First-principles data

Calculations on orthorhombic InSr3Zn (space group Cmcm) with HSE yield a DOS within ~0.2 eV of EF of 0.549 states/eV per atom.
With GGA-PBEsol, we obtain for tetragonal CuGa2Ru (1 1 0) (space group P4/mmm) (6.6 Å film) a DOS within ~0.2 eV of EF of 0.444 states/eV per atom.
With r2SCAN+SOC, we obtain for monoclinic GaLa2Pt (1 0 0) (space group P21/m) (11.4 Å film) a DOS within ~0.2 eV of EF of 0.856 states/eV per atom.
With HSEsol, we obtain for tetragonal ordered Hf0.8Zr0.2C (1 1 0) (space group I4/m) (20.7 Å film) a DOS within ~0.2 eV of EF of 0.089 states/eV per atom.
With DFT-LDA, we obtain for trigonal In3Sb2 (10-10) (space group P-3m1) (17.0 Å film) a DOS within ~0.2 eV of EF of 0.255 states/eV per atom.
With GGA-PBEsol, we obtain for rhombohedral AlGa2Ni4Y (11-20) (space group R-3m) (6.0 Å film) a DOS within ~0.2 eV of EF of 0.617 states/eV per atom.
With r2SCAN+rVV10, we obtain for tetragonal LaNiP2Rh (space group P4/nmm) a DOS within ~0.2 eV of EF of 0.347 states/eV per atom.
Calculations on tetragonal Ag2MgPt5 (space group I4/mmm) with WC yield a DOS within ~0.2 eV of EF of 0.787 states/eV per atom.
Calculations on a (001) film of La3Ni3Ge2 (about 8 Å thick (on the ordered crystal's own axes), with Y for the outermost La) with GGA-PBEsol yield a DOS within ~0.2 eV of EF of 1.181 states/eV per atom.
With optB86b-vdW, we obtain for a (001)-oriented film of AlCuV (about 8 Å thick, with Ag for the outermost Cu) a DOS within ~0.2 eV of EF of 0.681 states/eV per atom.
With AM05, we obtain for tetragonal Ba5Mg (1 1 0) (space group P4/mmm) (6.1 Å film) (remark: doubtful) a DOS within ~0.2 eV of EF of 1.065 states/eV per atom.
With GGA-PBEsol, we obtain for tetragonal GeHfTa (0 0 1) (space group P4/nmm) (14.8 Å film) a DOS within ~0.2 eV of EF of 1.044 states/eV per atom.
Calculations on the (100) surface of GdPt2Ge2 (space group P4/nmm) (6.4 Å film) with HSE yield a DOS within ~0.2 eV of EF of 0.414 states/eV per atom and a largest on-site spin moment of 7.184 μ_B.
Calculations on an isolated sheet of orthorhombic CoTaTe5 (space group Cmcm) (2 layers) with rVV10 yield a DOS within ~0.2 eV of EF of 0.605 states/eV per atom.
Calculations on tetragonal Au2Mg3Pt (1 1 0) (space group P4/mmm) (4.5 Å film) with WC (remark: doubtful) yield a DOS within ~0.2 eV of EF of 0.435 states/eV per atom.
Calculations on the (10-10) surface of Zr6VGa2 (space group P-62m) (6.5 Å film) with HSE yield a DOS within ~0.2 eV of EF of 1.072 states/eV per atom.